{"formula": "La2Sc3P4As", "sg": "Imm2, orthorhombic", "xc": "r2SCAN", "mean Sc–neighbor distance (6 nearest neighbors) [Å]": 2.805}